Relaxed structures from a DFT study of TaCl5 adsorbed on bare Si0.5Ge0.5(100), with buckled dimers (p(2×2))

They can include metastable forms and reference structures, such as a clean host or a free molecule. Learned potentials proposed many of the starting structures, and made any amorphous part.

A slab (Cl5Ge28H16Si28Ta), relaxed in r2SCAN+rVV10 with the first 32 atoms held:
78
Lattice="11.0667 0 0 0 11.0667 0 0 0 31" pbc="T T F"
H 3.598 0.842 5.015
H 9.121 0.841 5.006
H 4.704 1.916 5.021
H 10.257 1.954 5.036
H 0.807 3.582 5.037
H 6.372 3.599 5.017
H 1.93 4.685 5.029
H 7.483 4.721 5.046
H 9.133 6.326 5.044
H 3.584 6.371 5
H 4.724 7.489 5.036
H 10.237 7.505 5.044
H 0.831 9.102 5.049
H 6.342 9.119 5.042
H 1.928 10.234 5.017
H 7.467 10.225 5.018
Ge 2.767 0 5.959
Ge 8.3 0 5.959
Si 0 2.767 5.959
Ge 5.533 2.767 5.959
Ge 2.767 5.533 5.959
Si 8.3 5.533 5.959
Si 0 8.3 5.959
Si 5.533 8.3 5.959
Si 1.383 1.383 7.343
Ge 6.917 1.383 7.343
Si 4.15 4.15 7.343
Ge 9.683 4.15 7.343
Si 1.383 6.917 7.343
Si 6.917 6.917 7.343
Ge 4.15 9.683 7.343
Ge 9.683 9.683 7.343
Si 2.712 2.819 8.668
Si 0.041 5.519 8.699
Ge 5.55 5.514 8.729
Ge 2.763 8.268 8.739
Si 8.248 8.317 8.684
Si 5.542 11.061 8.718
Ge 11.064 0.044 8.762
Ge 8.349 2.719 8.793
Ge 4.1 1.404 9.984
Ge 9.649 6.909 9.976
Si 1.405 9.697 10.041
Si 1.345 4.127 10.127
Si 6.962 4.14 10.075
Ge 4.18 6.912 10.212
Ge 6.908 9.691 10.169
Si 9.725 1.382 10.256
Si 2.739 0.013 11.351
Ge 5.534 2.773 11.414
Si 8.287 5.551 11.38
Ge 11.023 8.354 11.356
Si 0.045 2.76 11.599
Ge 2.737 5.475 11.578
Si 5.56 8.302 11.617
Ge 8.345 11.045 11.678
Si 4.099 9.767 12.791
Si 1.51 1.346 12.865
Ge 9.585 4.158 12.911
Si 7.037 6.917 12.873
Ge 1.339 6.986 12.897
Ge 6.946 1.503 13.043
Ge 4.08 4.02 13.026
Si 9.695 9.515 12.978
Si 6.191 4.879 13.646
Si 4.813 0.724 13.714
Si 10.305 6.271 13.702
Si 0.546 10.528 13.916
Ge 2.305 8.87 14.115
Ge 3.095 2.275 14.539
Ge 7.851 3.301 14.548
Ge 8.65 7.875 14.505
Cl 0.484 10.775 16.092
Cl 4.012 10.454 16.52
Cl 0.636 7.34 16.61
Ta 2.402 8.808 16.843
Cl 3.917 7.185 17.199
Cl 1.715 9.661 18.857
